First-principles data

## D023 HfAl3, Ta dopant on a Hf site, 25% Ta
PBEsol results
a-axis lattice constant: 3.948 Å
unit-cell edge length c: 16.97 Å
mean distance between the dopant and its 12 nearest neighbours: 2.849 Å
relative change in volume per atom: -1.880 %